Computed values

Task: estimate the DFT-r2SCAN result for the (11-20) surface plane of HfAuAl intermetallic in P-6m2 (4.4 Å film).
Answer: vacuum work function 4.56 eV

Q: What does r2SCAN+D3(BJ) give for Rb2AsOF5 in I4mm (remark: doubtful)?
A: The directionally averaged hole effective mass (harmonic mean) is 3.875 m0.

Q: What does DFT-HSE06 give for neutral Au on the Mg site in MgAu2Bi intermetallic in P4/mmm (32-atom cell, from the pure elements) (remark: doubtful: it includes the strain energy of another functional's geometry)?
A: The formation energy E_f is 1.35 eV.

Task: estimate the AM05 result for Sn replacing Al in Pt3Al intermetallic in P4/mbm (1 in 8) (remark: doubtful: it includes the strain energy of another functional's geometry).
Answer: ΔE_sub 1.47 eV

Q: What does PBEsol+SOC give for the (100) surface of USbS in P4/nmm (4.0 Å film)?
A: The net spin moment is 0.84 μB/atom.

Task: estimate the DFT-HSE06 result for HfFePtAl intermetallic in F-43m (remark: doubtful: it includes the strain energy of another functional's geometry).
Answer: heat of formation -0.69 eV/atom

Q: What does DFT-r2SCAN give for V6CrFe intermetallic in P4/mmm?
A: The unit-cell edge length a is 4.119 Å, the c-axis length is 5.855 Å, the density is 6.912 g/cm3, the ⟨dNN⟩ is 2.524 Å and the average bond length from Fe to its 8 closest atoms is 2.521 Å.

Task: estimate the OFR2 result for lanthanum palladium phosphide (LaPdP) in P63/mmc (remark: doubtful).
Answer: mean density of states in a window of roughly ±0.4 eV centred on EF 0.338 states/eV per atom